First-principles data

HSE06 on r2SCAN+rVV10 geometries gives a slab model of the monoclinic Hf0.5Zr0.5O2 (110) surface (P21/c, free-standing, 4 cation layers) (Hf and Zr in alternate planes, bare) (remark: not checked against measurements) a surface energy σ (mean of both faces) of 1.37 J/m^2, a total energy relative to the bulk m-phase (P21/c) of 817.8 meV per cation, a polymorph energy of the bulk from which the slab was cut, measured from the monoclinic (P21/c) bulk of 0.1 meV per cation and an abs(E_vac(top face) − E_vac(bottom face)) of 0.03 eV.
PBEsol on r2SCAN+rVV10 geometries gives a free-standing ZrO2 slab (parent phase: antipolar orthorhombic Pbca, orientation: (010), cation layers: 6) (indexed on a 10.1 × 5.3 × 5.1 Å cell, at +1.5% biaxial strain, bare) (remark: not checked against measurements) a surface energy σ (mean of both faces, relative to the equally strained crystal) of 1.44 J/m^2, a total energy minus that of the strain-free bulk P21/c structure of 460.6 meV per cation, an energy of the equally strained parent crystal relative to the unstrained bulk monoclinic (P21/c) phase of 64.6 meV per cation and an abs(E_vac(top face) − E_vac(bottom face)) of 0.00 eV.
r2SCAN on r2SCAN+rVV10 geometries gives an unsupported 8-cation-layer (011) slab cleaved from ferroelectric o-HfO2 (Pca21) (polar axis c, with 4 H2O taken up on each face and 1 × (H⁺ taken off on the positive face and H⁺ added on the negative face) per 37 Å² cell) (remark: not checked against measurements) a surface energy σ (mean of both faces, relative to the crystal and free H2O at 0 K) of -0.45 J/m^2, an excess energy over the bulk monoclinic (P21/c) polymorph and free H2O molecules at 0 K of -67.7 meV per cation and a polymorph energy of the bulk from which the slab was cut, measured from the monoclinic (P21/c) bulk of 61.7 meV per cation.